Calculated properties

gas-phase dissociative electron attachment e⁻ + Cu(acac)(N2) → Cu(acac)⁻ + N2, acac: acetylacetonato; PBE0-D3(BJ)//ωB97X-D3(BJ) (remark: not checked against measurements); thermochemical threshold energy at 0 K: 0.42 eV
dissociative electron attachment to gas-phase SiH2(SH) yielding SiH(SH)⁻ + H; ωB97M-V//ωB97X-D3(BJ) (remark: not checked against measurements); thermochemical threshold energy at 0 K: 1.45 eV